{"compound": "NaPu4O12", "space_group": "P-1", "method": "r2SCAN+U", "net spin moment (with spin-orbit coupling) [μB per formula unit]": 6.68}
{"compound": "Ca₃Pd₂Ga₉", "space_group": "Immm", "method": "r2SCAN", "plasma frequency [eV]": 3.85, "rms Fermi velocity [×10⁵ m/s]": 6.31, "resistivity times mean free path [×10⁻¹⁶ Ω m²]": 21.8, "lowest plasma frequency [eV]": 3.56, "highest plasma frequency [eV]": 4.32, "resistivity times mean free path along best axis [×10⁻¹⁶ Ω m²]": 18.0}
{"compound": "V8Mn2Fe", "space_group": "C2/m", "method": "r2SCAN", "field gradient Vzz (Mn) [×10²¹ V/m²]": 0.74, "field gradient's asymmetry (Mn)": 0.27, "quadrupole coupling size (Mn) [MHz]": 5.93, "highest NQR line (Mn) [MHz]": 1.75, "field gradient Vzz (Fe) [×10²¹ V/m²]": 2.32, "field gradient's asymmetry (Fe)": 0.37}
{"compound": "IrB", "space_group": "Cmcm", "method": "r2SCAN", "elastic constant (C11) [GPa]": 520, "elastic constant (C12) [GPa]": 159, "elastic constant (C13) [GPa]": 264, "elastic constant (C22) [GPa]": 287, "elastic constant (C23) [GPa]": 72.6, "elastic constant (C33) [GPa]": 344}